{"formula": "Sb2SiSe7", "sg": "P21", "xc": "r2SCAN", "volume [Å³/atom]": 31.1}
{"formula": "(2 0 -1) ScGaAl2O6 surface", "sg": "Cm, #8", "xc": "r2SCAN", "surface energy [J/m2]": 1.10}